Calculated properties

When a v_Al center in indium aluminum nitride (InAlN2) (Pna21, no. 33) is calculated with r²SCAN with HSE06 band edges (remark: further charges may be stable), the acceptor level (0/-) above Ev is 1.96 eV, the acceptor level (0/-) below Ec is 0.82 eV, the double acceptor level (-/2-) above Ev is 2.30 eV, the double acceptor level (-/2-) below Ec is 0.47 eV, the triple acceptor level (2-/3-) above Ev is 2.76 eV and the triple acceptor level (2-/3-) below Ec is 0.02 eV.

When migration of the carbon interstitial in hexagonal La2O3 (q = -2) is calculated with RPA+ on HSE06's orbitals (remark: this method missed its lab check), the migration barrier in the (0 0 1) plane is 1.67 eV.

When the (10-10) face of Mo-Sn compound MoSn2 (P6222, no. 180) (outermost layer Mo2Sn4, subsurface Sn and, on the other side, outermost layer Sn, subsurface 2 Sn) is calculated with DFT (r2SCAN), the γ_avg is 1.17 J/m^2 and the average tensile surface stress (τ11 + τ22)/2 is 1.3 N/m.

We ran r²SCAN with HSE06 band edges on a Cr_Nb center in R-Nb2O5 and found that its number of singly occupied orbitals in the +1 charge state is 0.00, its number of singly occupied orbitals in the 0 charge state is 1, its number of singly occupied orbitals in the -1 charge state is 2 and its number of singly occupied orbitals in the -2 charge state is 3.

When a P_B center in cubic BP (optimal growth conditions for forming the defect) is calculated with r²SCAN with HSE06 band edges (remark: further charges may be stable), the E_form at the VBM (q = +2) is 0.48 eV, the E_form at the VBM (q = +1) is 1.58 eV and the E_form at the VBM (q = 0) is 3.46 eV.

When migration of the phosphorus interstitial in 3C-SiC (q = +3) is calculated with RPA+ on r²SCAN's orbitals (remark: In r2SCAN a form with the displaced host atom further from the guest, or the host further rearranged, lies up to 0.5 eV below the lowest compact form; this method missed its lab check), the migration energy for three-dimensional diffusion is 1.73 eV.

When the (100) face of strontium gallium oxide (Sr2Ga2O5) (Pbca, no. 61) (outermost layer a half layer of Sr2O2, subsurface Ga, O, O, O, Ga, SrO, SrO, Ga, O, O, O, Ga, Sr2O2 and Ga, from the bulk band edges) is calculated with DFT (r2SCAN), the conduction band minimum below the vacuum level is 1.45 eV.

When a neutral v_Fe center in Sc-Cr-Fe compound Sc2CrFe3 (P63/mmc, no. 194) (Fe-rich regime) is calculated with DFT (r2SCAN), the formation energy is 2.24 eV.

We ran DFT (r2SCAN) on a dilute Al impurity in W-Co compound WCo3 (P-6m2, no. 187) (remark: it replaces W; Another defect let the crystal relax to a form that is 4 meV per atom lower, so the crystal may be unstable, though in a metal so small a gain may come from the sampling of k-points) and found that its solution energy at the solubility limit is -0.73 eV and its solute-induced volume change is -2.7 Å³ per solute atom.

We ran r²SCAN with HSE06 band edges on F on O's site in Sn3O4 (P42/mbc) (site 8g at 0.33 0.83 0.25, in the growth that favours it most) and found that its E_form at the VBM (q = +1) is -0.55 eV and its E_form at the VBM (q = -1) is 2.80 eV.

When the (100) face of Ag2SbBS4 (Pmn21, no. 31) (outermost layer a half layer of Ag, subsurface S, SbBS2, S, 2 Ag and S, from the bulk band edges) is calculated with hybrid DFT (HSE06), the conduction band minimum below the vacuum level is 4.53 eV.

When Nb vacancy in CuNb3O8 (P21/c) (site 4e at 0.25 0.75 0.42) is calculated with r²SCAN with HSE06 band edges (remark: further charges may be stable), the number of singly occupied orbitals in the -3 charge state is 0.00, the number of singly occupied orbitals in the -4 charge state is 1 and the number of singly occupied orbitals in the -5 charge state is 0.00.